Task: estimate the DFT-PBEsol result for CuGeF6 (#163).
Answer: ΔEf -2.05 eV per atom

Q: What does PET-OMat-S (machine-learned potential) give for CuIr3Zr2Si4 (#115)?
A: The ΔEf is -0.78 eV per atom.